According to PET-OMat-S (machine-learned potential), half-Heusler MnCoSb in F-43m has a formation energy per atom of -0.11 eV/atom. According to GGA-PBEsol, PtCd₂Zn in Pmm2 (remark: doubtful: it includes the strain energy of another functional's geometry) has a formation energy per atom of -0.17 eV/atom. At the r²SCAN level, NbTaSi₄ in F222 shows a formation energy per atom of -0.47 eV/atom. According to DFT-LDA, a sheet of ZrS2 has a formation energy per atom of -1.63 eV/atom. At the GGA-PBEsol level, Pb₄S₂SeTe in Pm shows a formation energy per atom of -0.45 eV/atom. According to GGA-PBE, Ta₂Nb₂AsP₃ in Pm (2 + 2 superlattice) has a formation energy per atom of -0.89 eV/atom. At the r²SCAN level, HCdOBr in P6₃mc (remark: doubtful: it includes the strain energy of another functional's geometry) shows a formation energy per atom of -1.17 eV/atom. At the MACE-MPA-0 (machine-learned potential) level, Cd₂MgZnS₂Se₂ in P3m1 (2 + 2 superlattice) shows a formation energy per atom of -0.83 eV/atom. According to vdW-DF-cx, ZrTiSi₂ in Pmn2₁ has a formation energy per atom of -0.89 eV/atom. According to GGA-PBE, Cd₂AsCl in P3m1 has a formation energy per atom of -0.41 eV/atom. At the GGA-PBE level, MgHgO2 in P3m1 (remark: doubtful: it includes the strain energy of another functional's geometry) shows a formation energy per atom of -1.35 eV/atom. According to PET-OMAD-S (machine-learned potential), Sn₂SiGe in P2/m (1 + 1 superlattice) has a formation energy per atom of 0.16 eV/atom. According to PET-MAD-S 1.6 (machine-learned potential), CdHgS2 in Pmn21 has a formation energy per atom of -0.53 eV/atom. According to GGA-PBE, otavite (cadmium(II) carbonate) in R-3c (remark: doubtful: it includes the strain energy of another functional's geometry) has a formation energy per atom of -1.37 eV/atom. In experiments on CdCO3 (R-3c), the formation enthalpy is -751 kJ/mol (298 K). According to PET-OMAD-S+D3(BJ) (machine-learned potential), a freestanding sheet of calcium dichloride has a formation energy per atom of -2.47 eV/atom. According to PET-MAD-S 1.6 (machine-learned potential), SnGeSe₂ in Cm has a formation energy per atom of -0.28 eV/atom.